[HSE06 (CP2K, on relaxed structures, mesh: 1)] boron jump along Si(IV)-O-Si(IV) in amorphous SiO2 model A (across bridge 1, Si-O-Si bond angle of 119°): energy barrier for the hop = 0.87 eV